compound; functional; remark; result
amorphous Si13Se87; r2SCAN+rVV10; a learned potential made the glass; "harmonic specific heat at 100 K 0.228 kJ/(kg K); harmonic specific heat at 150 K 0.272 kJ/(kg K); harmonic specific heat at 200 K 0.296 kJ/(kg K); harmonic specific heat at 250 K 0.311 kJ/(kg K); harmonic specific heat at room temperature 0.320 kJ/(kg K); harmonic specific heat at 400 K 0.330 kJ/(kg K)"
amorphous Si0.74Al0.26O0.99N0.58; r2SCAN+rVV10; a learned potential made the glass; "harmonic specific heat at 500 K 0.975 kJ/(kg K); harmonic specific heat at 600 K 1.04 kJ/(kg K)"
amorphous (Ta2O5)0.495(Al2O3)0.162(Nb2O5)0.144(HfO2)0.198; r2SCAN+rVV10; a learned potential made the glass; "harmonic specific heat at 500 K 0.406 kJ/(kg K); harmonic specific heat at 600 K 0.422 kJ/(kg K)"
amorphous B37N31C27H5 (density 2.925 g/cm³); r2SCAN+rVV10; "a learned potential made the glass; the glass is under strong stress"; "harmonic specific heat at 500 K 1.34 kJ/(kg K); harmonic specific heat at 600 K 1.51 kJ/(kg K)"
amorphous (HfO2)0.693(Al2O3)0.255(Nb2O5)0.052; r2SCAN+rVV10; a learned potential made the glass; "harmonic specific heat at 100 K 0.134 kJ/(kg K); harmonic specific heat at 150 K 0.209 kJ/(kg K); harmonic specific heat at 200 K 0.271 kJ/(kg K); harmonic specific heat at 250 K 0.320 kJ/(kg K); harmonic specific heat at room temperature 0.357 kJ/(kg K); harmonic specific heat at 400 K 0.405 kJ/(kg K)"
amorphous (Ta2O5)0.77(La2O3)0.23; r2SCAN+rVV10; a learned potential made the glass; "harmonic specific heat at 500 K 0.348 kJ/(kg K); harmonic specific heat at 600 K 0.360 kJ/(kg K)"
amorphous (La2O3)0.422(Al2O3)0.198(ZrO2)0.276(Sc2O3)0.103; r2SCAN+rVV10; a learned potential made the glass; "harmonic specific heat at 100 K 0.184 kJ/(kg K); harmonic specific heat at 150 K 0.273 kJ/(kg K); harmonic specific heat at 200 K 0.339 kJ/(kg K); harmonic specific heat at 250 K 0.386 kJ/(kg K); harmonic specific heat at room temperature 0.420 kJ/(kg K); harmonic specific heat at 400 K 0.463 kJ/(kg K)"
amorphous (Ta2O5)0.562(SiO2)0.438; r2SCAN+rVV10; a learned potential made the glass; "harmonic specific heat at 500 K 0.406 kJ/(kg K); harmonic specific heat at 600 K 0.424 kJ/(kg K)"
amorphous Sn75Zr11In9Zn5 oxide; r2SCAN+rVV10; a learned potential made the glass; "harmonic specific heat at 500 K 0.452 kJ/(kg K); harmonic specific heat at 600 K 0.467 kJ/(kg K)"
amorphous In54Sn32Ga14 oxide; r2SCAN+rVV10; a learned potential made the glass; "harmonic specific heat at 500 K 0.439 kJ/(kg K); harmonic specific heat at 600 K 0.452 kJ/(kg K)"
amorphous ZrO2–GeO2–TeO2 (67 mol% ZrO2, 5 mol% GeO2, 28 mol% TeO2); r2SCAN+rVV10; a learned potential made the glass; "harmonic specific heat at 500 K 0.506 kJ/(kg K); harmonic specific heat at 600 K 0.522 kJ/(kg K)"
amorphous Ge15P12Se73 (at.%); r2SCAN+rVV10; a learned potential made the glass; "harmonic specific heat at 500 K 0.336 kJ/(kg K); harmonic specific heat at 600 K 0.339 kJ/(kg K)"
amorphous HfO2–ZrO2 (62 mol% HfO2, 38 mol% ZrO2); r2SCAN+rVV10; a learned potential made the glass; "harmonic specific heat at 100 K 0.131 kJ/(kg K); harmonic specific heat at 150 K 0.199 kJ/(kg K); harmonic specific heat at 200 K 0.252 kJ/(kg K); harmonic specific heat at 250 K 0.292 kJ/(kg K); harmonic specific heat at room temperature 0.320 kJ/(kg K); harmonic specific heat at 400 K 0.357 kJ/(kg K)"
Fe70Nb8B22 glass (at.%); DFT (r2SCAN); a learned potential made the glass; "harmonic specific heat at 500 K 0.480 kJ/(kg K); harmonic specific heat at 600 K 0.488 kJ/(kg K)"
amorphous Si95P5 oxide; r2SCAN+rVV10; a learned potential made the glass; "harmonic specific heat at 500 K 0.968 kJ/(kg K); harmonic specific heat at 600 K 1.03 kJ/(kg K)"
amorphous (ZnO)0.35(SiO2)0.3(WO3)0.2(SnO2)0.15; r2SCAN+rVV10; a learned potential made the glass; "harmonic specific heat at 100 K 0.196 kJ/(kg K); harmonic specific heat at 150 K 0.279 kJ/(kg K); harmonic specific heat at 200 K 0.343 kJ/(kg K); harmonic specific heat at 250 K 0.394 kJ/(kg K); harmonic specific heat at room temperature 0.433 kJ/(kg K); harmonic specific heat at 400 K 0.489 kJ/(kg K)"